Crystal & Symmetry & Case & Method & Remark & Surface energy [J/m²] & measured \\
\hline
AlGaO3 & R3c & (11-20) surface, 9.8 Å film & DFT-PBEsol & - & 1.80 & - \\
WMo2 & P-3m1 & (10-10) surface, 3.8 Å film & DFT-PBEsol & - & 3.31 & - \\
CoGeNiSi & P21, no. 4 & (100) face, t_film = 9.1 Å & r2SCAN+rVV10 & doubtful: it includes the strain energy of another functional's geometry & 1.31 & - \\
BaCdFSb & P4/nmm, no. 129 & (100) face, t_film = 9.3 Å & DFT-PBEsol & doubtful: it includes the strain energy of another functional's geometry & 0.53 & - \\
D019 SnTi3 & - & (0001) face, t_film = 7.1 Å & AM05 & doubtful: it includes the strain energy of another functional's geometry & 1.91 & - \\
MgNb2O6 & P-421m, no. 113 & (100) face, t_film = 9.5 Å & SevenNet-l3i5 (machine-learned potential) & - & 0.79 & - \\
IrPt2 & Immm & (001) surface, 16.7 Å film & MACE-MPA-0 (machine-learned potential) & - & 1.98 & - \\
Bi2Na2S3Te & Cm, no. 8 & (010) face, t_film = 8.3 Å & DFT (LDA) & doubtful: it includes the strain energy of another functional's geometry & 0.50 & - \\
TaW6 & C2/m & (001) surface, 7.0 Å film & DFT-PBEsol & - & 4.10 & - \\
TiNiCu & I4mm & (110) surface, 6.6 Å film & MACE-MPA-0 (machine-learned potential) & - & 1.70 & - \\
CoCu2 & P-3m1 & (0001) surface, 19.0 Å film & revPBE & - & 1.64 & - \\
IrCuAl4 & I422 & (100) surface, 12.1 Å film & SevenNet-0 (machine-learned potential) & - & 1.18 & - \\
6H-SZn & P63mc, no. 186 & (10-10) face, t_film = 10.9 Å & DFT (r2SCAN) & - & 0.90 & - \\
chalcopyrite CuGaS2 & I-42d & (110) surface, 7.5 Å film & PET-OMat-S (machine-learned potential) & - & 0.41 & - \\
AgAlO2 & Pna21, no. 33 & (010) face, t_film = 10.3 Å & RPBE & doubtful: it includes the strain energy of another functional's geometry & 1.18 & - \\
Cu5Ir & C2/m, no. 12 & (100) face, t_film = 6.3 Å & DFT-PBEsol & - & 1.81 & - \\
rhombohedral Al4C3 & - & (11-20) face, t_film = 6.6 Å & PBE+D3(BJ) & doubtful: it includes the strain energy of another functional's geometry & 2.27 & - \\
BaO4RuSr & I4mm, no. 107 & (100) face, t_film = 5.8 Å & DFT-PBEsol & - & 1.15 & - \\
Mo & Im-3m & (110) surface, 11.2 Å film & DFT (LDA) & doubtful: it includes the strain energy of another functional's geometry & 3.34 & Mo (Im-3m): mean surface energy = 1.96 J/m² (solid-vapor, at the melting point) \\
vacancy-ordered double perovskite Cl6Rb2W & - & (111) face, t_film = 17.0 Å & r2SCAN+rVV10 & doubtful: it includes the strain energy of another functional's geometry & 0.19 & - \\
C1b MnNiSb & - & (110) face, t_film = 10.3 Å & DFT-PBEsol & - & 1.44 & - \\
Ru & - & (0001) face, t_film = 6.4 Å & DFT-PBEsol & - & 2.93 & - \\
GeNiPtSi & Pmc21, no. 26 & (010) face, t_film = 11.8 Å & PW91 & doubtful: it includes the strain energy of another functional's geometry & 1.60 & - \\
CoPtNi & P2/m & (001) surface, 6.4 Å film & PET-OMat-S (machine-learned potential) & - & 1.43 & - \\
rock salt NSc & - & (001) face, t_film = 9.0 Å & PET-OMat-S (machine-learned potential) & - & 1.16 & - \\
KBiS2 & P4/mmm & (110) surface, 17.8 Å film & DFT-PBE & doubtful: it includes the strain energy of another functional's geometry & -0.27 & - \\
AsNb2P & Imm2, no. 44 & (010) face, t_film = 6.9 Å & MACE-MPA-0 (machine-learned potential) & - & 2.14 & - \\
CoHfNiSi2 & C2/m, no. 12 & (010) face, t_film = 3.7 Å & DFT-PBEsol & - & 2.40 & - \\
CsLiBr2 & P4/nmm & (100) surface, 13.1 Å film & PET-MAD-S 1.6 (machine-learned potential) & - & 0.19 & - \\
C3HfTa2 & Cmcm, no. 63 & (001) face, t_film = 9.0 Å & DFT-PBEsol & - & 1.75 & - \\
InGaZnO4 & R3m & (11-20) surface, 4.9 Å film & r2SCAN+D3(BJ) & doubtful: the cells may differ in a second way, such as a distortion that only some of them made, so their differences needn't come from the stated change & 1.53 & - \\
CoCr & P4/mmm, no. 123 & (110) face, t_film = 3.5 Å & MEAM (force field) & - & 1.89 & - \\